DFT results

r²SCAN+rVV10 gives a surface N atom (bonded to 5 Ti, and to Al of the adsorbate; 0.1 Å above the adsorbate-free surface's top heavy atom) beside intact adsorbed AlEt3 on bare, unpassivated (100) TiN (coverage 0.86 per nm²) a shortest N–Ti bond of 2.18 Å, a N-Ti bond length (max) of 2.20 Å and a surface–adsorbate N–Al bond length of 1.93 Å.